First-principles data

[r2SCAN+rVV10] SnErCsI6 [P312]: electron effective mass in the ab plane = 1.5 mₑ, effective electron mass in the c direction = 4.5 mₑ